Calculated properties

CH₂C(C)CCCH(a) → CH₂C(C)C(a) + CHC(a) on the ruthenium (101̄5) surface
functional: RPBE//rev-vdW-DF2
remark: not checked against measurements
ΔE_rxn (species adsorbed separately): -0.58 eV

loss of the CH₃C(CH₂)(CH₃)N ligand from Mo(CH₃C(CH₂)(CH₃)N)* to the Mo(111) surface, leaving Mo*
functional: r²SCAN+rVV10//rev-vdW-DF2
remark: this method puts whole depositions too far uphill
ΔE_rxn (species adsorbed separately): 0.24 eV